Simulation summary

Formula	Space group	Method	WF [eV]
Al$_6$MoTi(110) slab	P4/mmm	DFT (r2SCAN)	4.12